{"formula": "Heusler TiCo2Al", "sg": "Fm-3m", "case": "copper substituting for cobalt, 1 out of 16", "xc": "MACE-MPA-0 (machine-learned potential)", "energy of substitution [eV]": 0.76}
{"formula": "Zr2O", "sg": "P-3m1", "case": "neutral vacancy on the oxygen sublattice, in the oxygen-rich limit, using a cell of 27 atoms", "xc": "SevenNet-l3i5 (machine-learned potential)", "remark": "doubtful: it relaxed to a cell whose proportions differ from the given one's by over 8%", "E_form [eV]": 4.51}